Computed values

NaCm(CO3)2 [#26] was studied in r²SCAN, where its size of the spin moment μS per curium atom with spin-orbit interaction included equals 6.37 μ_B. NH4NaNi3(P2O7)2·2H2O [C2/c] was studied in r²SCAN+U, where its maximum spin moment within an atomic sphere equals 1.74 μ_B, its average spin splitting in the highest 1 eV of occupied states equals 0.015 eV, its avg. spin splitting (CBM to CBM + 1 eV) equals 0.003 eV and its stabilization energy of the best altermagnetic state over the best competing magnetic state equals 0.0 meV per magnetic atom. Within HSE06, C4H12F10N2Th2 [P21/c] is found to have a calculated electronic band gap of 9.1 eV. Within r²SCAN+U, TiCrBiO6 [#102] is found to have a mean atoms-in-molecules (AIM) basin volume for Bi of 12.5 Å3, a mean atoms-in-molecules (AIM) basin volume for Cr of 7.7 Å3, a mean atoms-in-molecules (AIM) basin volume for Ti of 6.9 Å3 and a mean atoms-in-molecules (AIM) basin volume for O of 12.5 Å3.